With r²SCAN, we obtain for an In atom (bonded to 5 O at 2.07 to 2.17 Å) in underdense amorphous InGaZnO4 of density 4.75 g/cm³ (sample 8, generated by quenching, no defect introduced) (remark: such values missed their lab check, which had only other elements; a learned potential made the glass) a ¹¹⁵In nuclear quadrupole coupling constant (C_Q) of -110 MHz and an electric field gradient asymmetry parameter of 0.74.